O2 Se1 Y2 [No. 164], +1.2% (0001) biaxial strain; r2SCAN meta-GGA; energy relative to the unstrained cell: 3.262 meV/atom; mean in-plane stress, positive in tension: 2.595 GPa
B-Ta2O5 [C2/c]; DFT (PBEsol) (remark: without LO-TO splitting); top optical phonon: 944 cm-1
MoNi2Al [P63/mmc]; r2SCAN meta-GGA; density: 7.779 g/cm³; mean distance to the nearest neighbour: 2.422 Å; lattice constant a: 3.981 Å; lattice constant c: 7.474 Å; mean distance from the Mo site to its 8 nearest neighbours: 2.581 Å
Co1 Rb1 Se2 [No. 119]; rev-vdW-DF2+SOC; density of states within about 0.2 eV of the Fermi level: 0.937 states/eV per atom
CuZnHgBS4 [I-4]; DFT-LDA; volume: 17.0 Å³/atom
Hf1 O6 Sc2 Sr1 [No. 148]; DFT (PBEsol); lowest optical phonon at the zone centre (negative if imaginary): 106.8 cm⁻¹; mean electronic relative permittivity: 3.779; long-wavelength refractive index (mean over directions): 1.944; birefringence (extraordinary less ordinary index): -0.288
Cd1 Hg1 Mg1 S3 [No. 8]; DFT (PBEsol) (remark: doubtful); mean electronic relative permittivity: 6.355; long-wavelength refractive index (mean over directions): 2.521
Ag1 Hf2 W1 [No. 123]; HSE06 hybrid DFT; calculated band gap: 0.00 eV
Ag3 Cu2 Zr3 [No. 189]; HSE06 hybrid DFT; energy of formation: 0.00 eV/atom
P1 Rh1 Ti1 [No. 216]; r2SCAN meta-GGA; lowest optical phonon at the zone centre (negative if imaginary): 277.1 cm⁻¹; mean lattice thermal conductivity at 300 K: 32.02 W/(m K); mean lattice thermal conductivity at 300 K with a single isotope of each element: 32.67 W/(m K)
As2 Cs5 Cu1 [No. 166]; r2SCAN+D3(BJ)-ATM; static permittivity: 15.3
Cu2 Hg1 S1 Sn1 Te3 [No. 8], 3 GPa; r2SCAN meta-GGA; volume: 26.5 Å³/atom
Ag2 Y1 Zn2 [No. 139]; HSE06 hybrid DFT; lowest optical phonon at the zone centre (negative if imaginary): 89.08 cm⁻¹
Zn2HfO4 [Pbam]; DSH; calculated smallest direct gap: 5.574 eV
C4 Cd5 Mg3 [No. 215]; MACE-MPA-0 (machine-learned potential); highest zone-centre vibration of the computed cell: 365.7 cm⁻¹
GdTaO4 [P2/c]; OFR2; largest spin moment on one atom: 6.649 μB
MgBi2O6 [P-31m]; SevenNet-0 (machine-learned potential); lowest optical phonon at the zone centre (negative if imaginary): 41.96 cm⁻¹
Ba4 Ge1 O12 Sn3 [No. 1]; DFT (PBEsol); energy of formation: -2.19 eV/atom
Ti2NbSi2 [P4/mbm], +3% uniaxial strain along [110]; PET-OMat-S (machine-learned potential); energy relative to the unstrained cell: 10.28 meV/atom; uniaxial stress, positive in tension: 7.021 GPa
Ca1 Cu2 Pb2 Sc1 [No. 164], +1% (0001) biaxial strain; r2SCAN meta-GGA; density of states within about 0.2 eV of the Fermi level: 0.435 states/eV per atom; mean in-plane stress, positive in tension: 0.937 GPa
Mg7 S2 Se2 Te3 [No. 12]; Hartree-Fock; calculated band gap: 6.37 eV
Cd1 Mg1 S3 Zn1 [No. 156]; MACE-MPA-0 (machine-learned potential); bulk modulus: 57 GPa
Ta2 Ti3 W1 [No. 38]; r2SCAN meta-GGA; energy of formation: 0.04 eV/atom
Ge2 Ni2 Sc1 [No. 139]; r2SCAN meta-GGA (remark: without LO-TO splitting); top optical phonon: 277 cm-1